Calculated properties

[r2SCAN meta-GGA] CaSiSeO6 (space group #149): electron band mass = 0.67 m0